Simulation summary

[harmonic transition-state theory on optB88-vdW//rev-vdW-DF2] cyclo[C(CC)CCHCHCHCH]* + O* → cyclo[C(CC)CCCHCHCH]* + OH* on Ru(10-15) (remark: the same calculation in rev-vdW-DF2 missed its lab check on barriers): log10 of the forward rate constant in s⁻¹ (200 °C, per site at unit coverages) = -5.2, log10 of the forward rate constant in s⁻¹ (300 °C, per site at unit coverages) = -1.9, log10 of the forward rate constant in s⁻¹ (400 °C, per site at unit coverages) = 0.4, log10 of the backward rate constant in s⁻¹ (300 °C, per site at unit coverages) = 1.3
[harmonic transition-state theory on rev-vdW-DF2] HCOOH* dissociation to CHOH* + O* at the (211) surface of iridium (remark: this method missed its lab check on barriers): log10 of the forward rate constant in s⁻¹ (200 °C) = 5.2, log10 of the forward rate constant in s⁻¹ (300 °C) = 6.3, log10 of the forward rate constant in s⁻¹ (400 °C) = 7.1, log10 of the backward rate constant in s⁻¹ (300 °C, per site at unit coverages) = 1.2, log10 of the reaction probability per collision from the gas (300 °C) = -0.8
[harmonic transition-state theory on r2SCAN+rVV10//rev-vdW-DF2] CH2C(CH)OH* dissociation to CH2C(CH)O* + H* at the (111) surface of copper (remark: the same calculation in rev-vdW-DF2 missed its lab check on barriers): log10 of the forward rate constant in s⁻¹ (200 °C) = 0.9, log10 of the forward rate constant in s⁻¹ (300 °C) = 3.0, log10 of the forward rate constant in s⁻¹ (400 °C) = 4.5, log10 of the backward rate constant in s⁻¹ (300 °C, per site at unit coverages) = 4.8
[harmonic transition-state theory on RPBE//rev-vdW-DF2] step in which adsorbed WOCl4 and adsorbed B react to give adsorbed WOCl3 and adsorbed BCl on W(110) (remark: the barrier may be far too high, as the path may not begin at the reactant's lowest pose): log10 of the forward rate constant in s⁻¹ (200 °C, per site at unit coverages) = 5.6, log10 of the forward rate constant in s⁻¹ (300 °C, per site at unit coverages) = 6.9, log10 of the forward rate constant in s⁻¹ (400 °C, per site at unit coverages) = 7.7, log10 of the backward rate constant in s⁻¹ (300 °C, per site at unit coverages) = -3.6
[harmonic transition-state theory on optB88-vdW//rev-vdW-DF2] decomposition of surface-bound CH2C to surface-bound CHC and H on Rh(111) with 6.0 coadsorbed CO per nm², slab cell with a surface area of 1.01 nm² (remark: the same calculation in rev-vdW-DF2 missed its lab check on clean surfaces' barriers): log10 of the forward rate constant in s⁻¹ (200 °C) = -0.7, log10 of the forward rate constant in s⁻¹ (300 °C) = 1.7, log10 of the forward rate constant in s⁻¹ (400 °C) = 3.5, log10 of the backward rate constant in s⁻¹ (300 °C, per site at unit coverages) = 6.1
[harmonic transition-state theory on rev-vdW-DF2] CN(ads) → C(ads) + N(ads) over Si-terminated CoSi2 (111) (remark: this method missed its lab check on barriers; a much lower path may exist): log10 of the forward rate constant in s⁻¹ (200 °C) = -11.4, log10 of the forward rate constant in s⁻¹ (300 °C) = -7.2, log10 of the forward rate constant in s⁻¹ (400 °C) = -4.3
[harmonic transition-state theory on r2SCAN+rVV10//rev-vdW-DF2] reaction Si3H8* → SiH3SiH2* + SiH3* on Si-terminated C54-TiSi2(111) precovered with 10.3 Cl per nm², slab cell with a surface area of 1.36 nm² (remark: the same calculation in rev-vdW-DF2 missed its lab check on clean surfaces' barriers; the surface itself rearranges; the layer rearranges into a lower form than its reference; an adsorbed state may be short-lived; it may split as it lands; the layer has a lower arrangement that the search missed; the saddle has no imaginary mode on a rigid slab; counts from the reactant's rearranged layer; the top may be too high, as its layer is in a higher form than the reactant's; may include a further rebuilding of the surface): log10 of the forward rate constant in s⁻¹ (200 °C) = -18.0, log10 of the forward rate constant in s⁻¹ (300 °C) = -13.1, log10 of the forward rate constant in s⁻¹ (400 °C) = -9.6
[harmonic transition-state theory on r2SCAN+rVV10//rev-vdW-DF2] the reaction AlCpI* → Al(Cp)* + I* on Al/Sc-terminated Al3Sc(111) (remark: the same calculation in rev-vdW-DF2 missed its lab check on barriers): log10 of the forward rate constant in s⁻¹ (200 °C) = 11.7, log10 of the forward rate constant in s⁻¹ (300 °C) = 11.8, log10 of the forward rate constant in s⁻¹ (400 °C) = 11.9, log10 of the backward rate constant in s⁻¹ (300 °C, per site at unit coverages) = 9.2
[harmonic transition-state theory on optB88-vdW//rev-vdW-DF2] reaction Al(C2H5)* → Al* + C2H5* on Al-terminated Al3Ti(110) (remark: the same calculation in rev-vdW-DF2 missed its lab check on barriers): log10 of the forward rate constant in s⁻¹ (200 °C) = 1.3, log10 of the forward rate constant in s⁻¹ (300 °C) = 3.3, log10 of the forward rate constant in s⁻¹ (400 °C) = 4.6, log10 of the backward rate constant in s⁻¹ (300 °C, per site at unit coverages) = 7.4
[harmonic transition-state theory on r2SCAN+rVV10//rev-vdW-DF2] the reaction N(CH3)2* → CH3NCH2* + H* on Al/Ni-terminated NiAl(110) (remark: the same calculation in rev-vdW-DF2 missed its lab check on barriers): log10 of the forward rate constant in s⁻¹ (200 °C) = 6.2, log10 of the forward rate constant in s⁻¹ (300 °C) = 7.3, log10 of the forward rate constant in s⁻¹ (400 °C) = 8.1, log10 of the backward rate constant in s⁻¹ (300 °C, per site at unit coverages) = 6.9
[harmonic transition-state theory on optB88-vdW//rev-vdW-DF2] reaction MoHCp2* → MoCp2* + H* on Si-terminated Mo3Si(110) (remark: the same calculation in rev-vdW-DF2 missed its lab check on barriers): log10 of the forward rate constant in s⁻¹ (200 °C) = 9.8, log10 of the forward rate constant in s⁻¹ (300 °C) = 10.6, log10 of the forward rate constant in s⁻¹ (400 °C) = 11.2, log10 of the backward rate constant in s⁻¹ (300 °C, per site at unit coverages) = 11.5
[harmonic transition-state theory on RPBE//rev-vdW-DF2] B–N bond scission of BN* to B* + N* over the Ni/Si termination of NiSi(111) (remark: the barrier may be far too high, as the path may not begin at the reactant's lowest pose): log10 of the forward rate constant in s⁻¹ (200 °C) = -2.4, log10 of the forward rate constant in s⁻¹ (300 °C) = 0.4, log10 of the forward rate constant in s⁻¹ (400 °C) = 2.3